With PBEsol, we obtain for Mg2Cd3SeTe4 [R3m] (+2.4% biaxial strain in the (10-10) plane) a lowest optical phonon at the zone centre (negative if imaginary) of 21.09 cm⁻¹.